DFT results

Q: What does DFT (r2SCAN) give for Ta5Ga2Al (I4/mcm)?
A: The Al–Al nearest-neighbor distance is 2.55 Å, the Ta–Ta nearest-neighbor distance is 2.55 Å and the shortest Ta–Ga distance is 2.70 Å.

Task: estimate the DFT (r2SCAN) result for Mn6CoIr (Cmmm).
Answer: Co-projected spin moment magnitude from a calculation with spin-orbit coupling 1.67 μB, Ir-projected spin moment magnitude from a calculation with spin-orbit coupling 0.26 μB and net μ_spin (SOC) 8.44 μB per formula unit

Task: estimate the r2SCAN shifted to the HSE06 gap result for KZrS2F (P21/m).
Answer: refractive index nearly perpendicular to (100) at a wavelength of 589 nm 2.03, index of refraction at 589 nm for light polarized 8° from the c-axis 2.31 and refractive index along the b axis at 589 nm 2.69

Task: estimate the r2SCAN+rVV10 result for ordered AuBr₀.₇₅Cl₀.₂₅ (#35).
Answer: shortest Au–Cl distance 2.36 Å and shortest Au–Br distance 2.46 Å

Q: What does DFT (r2SCAN) give for BiYSr₂O₆ (#225)?
A: The atomic volume is 15 Å^3/atom.

Q: What does r2SCAN+rVV10 give for ThK₂Br₈ (#12)?
A: The Br–Br nearest-neighbor distance is 2.41 Å, the shortest Th–Br distance is 2.84 Å and the shortest K–Br distance is 3.23 Å.

Task: estimate the r2SCAN+rVV10 result for C₁₈H₁₆Cl₂N₄Pd (#2).
Answer: 2p orbital population per N atom (occupied states) 3.4, centroid of the occupied N 2p PDOS (E_VBM = 0) -5.83 eV, 1s orbital population per H atom (occupied states) 0.7, centroid of the occupied H 1s PDOS (E_VBM = 0) -6.30 eV, 4d orbital population per Pd atom (occupied states) 8.7 and centroid of the occupied Pd 4d PDOS (E_VBM = 0) -1.58 eV

Task: estimate the r2SCAN+rVV10 result for Ca₂SCl₂ (#166).
Answer: m_e* 0.84 mₑ

Q: What does DFT (r2SCAN) give for InZnRhSr (#160)?
A: The ε′(633 nm) is -9.1 and the ε_2 at 633 nm is 15.

Task: estimate the hybrid DFT (HSE06) result for AuLaBaTe₃ (#11).
Answer: theoretical direct gap E_g^dir 1.10 eV, theoretical band gap with SOC 0.91 eV and theoretical direct band gap with SOC 1.02 eV

Task: estimate the r2SCAN+rVV10 result for LuBa₃Sb₃ (#15).
Answer: theoretical direct band gap with SOC 0.62 eV

Q: What does DFT (r2SCAN) give for AgPd₈ (#139)?
A: The N(E_F) is 1.37 per eV per atom.